Calculated properties

An atomically thin sheet of AlCuPBr was studied in r²SCAN (remark: doubtful), where its DOS near EF (about ±0.2 eV) equals 0.468 states/eV per atom.

L12 LaPb3 (Pm-3m) was studied in GGA-PBEsol, where its DOS near EF (about ±0.2 eV) equals 0.664 states/eV per atom.

Ni3Pd3FeMn (P4mm) (-1.5% biaxial strain in the (001) plane) was studied in r2SCAN+rVV10, where its DOS near EF (about ±0.2 eV) equals 0.503 states/eV per atom, its spin polarization ratio near the Fermi energy equals -43.63 % and its largest atomic spin magnetic moment equals 3.934 μB.

Within GGA-PBE, ordered In0.5Ga0.5Sb (Pmmn) is found to have a DOS near EF (about ±0.2 eV) of 0.400 states/eV per atom.

Within LDA (VWN), NiSbTe4 (P2/m) (+0.8% biaxial strain in the (010) plane) is found to have a DOS near EF (about ±0.2 eV) of 0.594 states/eV per atom.

In experiments on ZnTe (F-43m), the shear modulus is 23.5 GPa. In experiments on ZnTe (zincblende, F-43m), the Young's modulus is 64 GPa (isotropic polycrystal average). Within GGA-PBE, rock-salt ZnTe (Fm-3m) is found to have a DOS near EF (about ±0.2 eV) of 0.506 states/eV per atom, a Fermi velocity averaged over the Fermi surface of 6.240 10⁵ m/s, a Voigt–Reuss–Hill shear modulus of 20.68 GPa, a Hill-averaged Young's modulus of 55.13 GPa, a second-order elastic constant C11 of 90.91 GPa and a second-order elastic constant C12 of 36.98 GPa.

Within revPBE, CsTiICl2 (P4/mmm) (-1.5% uniaxial strain along [100]) is found to have a DOS near EF (about ±0.2 eV) of 0.813 states/eV per atom, a spin polarization ratio near the Fermi energy of 100 %, a largest atomic spin magnetic moment of 1.822 μB, an E_strained − E_unstrained of 0.365 meV/atom and a uniaxial stress σ (positive in tension) of -0.338 GPa.

Within LDA, GeScSbTe4 (R3m) (+1.6% biaxial strain in the (0001) plane) (remark: doubtful) is found to have a DOS near EF (about ±0.2 eV) of 0.060 states/eV per atom.

Ru4NbTa2Ti (Cmmm) (at 16 GPa) was studied in GGA-PBEsol, where its DOS near EF (about ±0.2 eV) equals 0.853 states/eV per atom.

Within r²SCAN, Heusler Rh2CuSn (Fm-3m) (+3.6% biaxial strain in the (001) plane, other dimensions held) is found to have a DOS near EF (about ±0.2 eV) of 0.394 states/eV per atom, a Fermi velocity averaged over the Fermi surface of 5.242 10⁵ m/s, an E_strained − E_unstrained of 44.38 meV/atom and a direction-averaged in-plane stress σip (positive for tension) of 12.57 GPa.

Within GGA-PBEsol, Al2CuNi (P4/mmm) (-2% biaxial strain in the (001) plane) is found to have a DOS near EF (about ±0.2 eV) of 0.222 states/eV per atom and a Fermi velocity averaged over the Fermi surface of 8.907 10⁵ m/s.

As measured, TiN (Fm-3m) has a shear modulus of 176.2 GPa, a Young's modulus of 450 GPa (298 K), a C11 of 625 GPa (cubic) and a C12 of 165 GPa (cubic). titanium(III) nitride was studied in AM05, where its DOS near EF (about ±0.2 eV) equals 0.402 states/eV per atom, its Fermi velocity averaged over the Fermi surface equals 7.346 10⁵ m/s, its Voigt–Reuss–Hill shear modulus equals 201.1 GPa, its Hill-averaged Young's modulus equals 493.2 GPa, its second-order elastic constant C11 equals 643.5 GPa and its second-order elastic constant C12 equals 128.5 GPa.

AlCuRh (Imma) (at 12 GPa) was studied in GGA-PBEsol, where its DOS near EF (about ±0.2 eV) equals 0.438 states/eV per atom.

Within GGA-PBE, Co2RuTa (P4/mmm) (+1.8% shear strain between [110] and [001]) is found to have a DOS near EF (about ±0.2 eV) of 1.067 states/eV per atom, a Fermi velocity averaged over the Fermi surface of 3.142 10⁵ m/s, an E_strained − E_unstrained of 2.226 meV/atom and a shearing stress (τ) of 3.067 GPa.

In2GaAlSe6 (R3) was studied in r²SCAN (remark: doubtful: the k-mesh, or the interpolation on it, may be too coarse), where its DOS near EF (about ±0.2 eV) equals 0.009 states/eV per atom.

Sc6BSnSi (P-6) was studied in BLYP, where its DOS near EF (about ±0.2 eV) equals 1.624 states/eV per atom.

FeMnMg2O6 (P4/mmm) was studied in LDA, where its DOS near EF (about ±0.2 eV) equals 0.392 states/eV per atom, its spin polarization ratio near the Fermi energy equals 16.48 % and its largest atomic spin magnetic moment equals 2.427 μB.

InAg (P4mm) (started as Cmm2) was studied in PBE+D3 (remark: doubtful), where its DOS near EF (about ±0.2 eV) equals 0.359 states/eV per atom.

InCaAs (P6_3/mmc) was studied in LDA (remark: doubtful), where its DOS near EF (about ±0.2 eV) equals 0.482 states/eV per atom.

BaCd (Pm-3m) was studied in RPBE, where its DOS near EF (about ±0.2 eV) equals 0.799 states/eV per atom and its Fermi velocity averaged over the Fermi surface equals 5.616 10⁵ m/s.

An atomically thin sheet of WNbS2Te2 (-0.5% biaxial strain in its plane) was studied in MS2, where its DOS near EF (about ±0.2 eV) equals 0.654 states/eV per atom.

Within GGA-PBE, NiBi2 (P31m) is found to have a DOS near EF (about ±0.2 eV) of 0.431 states/eV per atom, a Voigt–Reuss–Hill shear modulus of 15.00 GPa, a Hill-averaged Young's modulus of 39.98 GPa, a second-order elastic constant C11 of 85.98 GPa, a second-order elastic constant C12 of 35.50 GPa and a second-order elastic constant C13 of 24.27 GPa.

NiAg (Pm-3m) was studied in TPSS (remark: doubtful), where its DOS near EF (about ±0.2 eV) equals 1.144 states/eV per atom and its spin polarization ratio near the Fermi energy equals -67.24 %.

Within LDA, an atomically thin sheet of W2NbS6 (+2.4% uniaxial strain along a shortest lattice vector) is found to have a DOS near EF (about ±0.2 eV) of 0.314 states/eV per atom, an E_strained − E_unstrained of 6.300 meV/atom and a uniaxial membrane stress (negative in compression) of 2.951 N/m.